CaGeO3 perovskite (Pnma) by LDA → calculated smallest direct gap 2.361 eV
YBr3 (R-3), 2D form, 4L by HISS → calculated smallest direct gap 5.824 eV, hole mass (harmonic mean over directions) 6.271 m_e
Tl2Se3 (C2/c), (010) surface, 9.4 Å film by HSE06 → calculated smallest direct gap 1.534 eV
NbTaP2(010) (Pc), film thickness 14.1 Å by HSE06 → calculated smallest direct gap 0.265 eV
InAlS2 (Ima2), (010) surface, 13.5 Å film by HSE06 → calculated smallest direct gap 1.809 eV
CdMg2N2(110) (I4/mmm), film thickness 8.8 Å by HSE06 → calculated smallest direct gap 1.430 eV
PbClBr(110) (Pnma), film thickness 3.9 Å by HSEsol → calculated smallest direct gap 4.179 eV
SrV2O6 (C2/c), (001) surface, 11.2 Å film by HSE06 → calculated smallest direct gap 4.296 eV
LaO2(100) (Immm), film thickness 11.1 Å by BLYP → calculated smallest direct gap 1.728 eV
ZnSeF (C2) by HSEsol → calculated smallest direct gap 2.910 eV
Sc2Te3(010) (Immm), film thickness 14.4 Å by HSE06 → calculated smallest direct gap 1.092 eV
AlYN2(010) (Pna2_1), film thickness 14.0 Å by r2SCAN+D3(BJ)-ATM → calculated smallest direct gap 2.533 eV